Simulation summary

GW (G₀W₀@LDA) run on CsRbClI (P4mm), under biaxial strain of -2.4% in the (001) plane finished: calculated E_gap = 6.32 eV
GFN1-xTB (tight binding) run on SiGe5 (I-4m2) finished: calculated E_gap = 0.20 eV